{"compound": "TiTaIrNi5", "space_group": "#25", "system": "-1.5% biaxial strain in the (010) plane", "method": "r2SCAN", "longest center-to-vertex distance in the Ir coordination polyhedron [angstrom]": 2.646, "strain along the (010) plane normal [%]": 1.429}
{"compound": "Ba2IrCuAl4", "space_group": "#38", "method": "r2SCAN", "longest center-to-vertex distance in the Ir coordination polyhedron [angstrom]": 2.542}